Computed values

Formula  System  Theory  Remark  Gallium 2p3/2 ionisation energy referred to the adsorbate-free surface's vacuum level after calibration against a single measured line [eV]
amorphous InGaZnO4 with 6.9 OH groups/nm²  surface Ga atom (bonded to 4 O; 4.7 Å below the adsorbate-free surface's top heavy atom) beside the adsorbed product of the step O-Mg(C5H5)* + H2O → O-Mg(OH)* + CpH (earlier: MgCp2 binds at O-H and loses Cp as CpH), coverage 0.86 per nm²  HSE06 ΔSCF on r2SCAN+rVV10 geometries  its lab check passed, but had no case like this; one small patch, and a learned potential made the glass; the surface is metastable, as it has a lower form; its calibration, in a metal, may not carry over; the product may have lower forms  1121.63